Calculated properties

| Crystal | Space group | Functional | Result |
|---|---|---|---|
| Ti<sub>4</sub>PTe<sub>5</sub> | C2/m, No. 12 | r²SCAN | volume-normalised absorption cross-section of a small spherical particle in water over 400–700 nm 15 μm²/μm³; volume-normalised absorption cross-section of a small spherical particle in water over 700–1350 nm 5.8 μm²/μm³ |
| Nb<sub>2</sub>MnSi<sub>3</sub> | P6<sub>3</sub>/mmc, No. 194 | r²SCAN | average Bader charge of Nb 0.87 e; average Bader charge of Mn -0.26 e; average Bader charge of Si -0.49 e |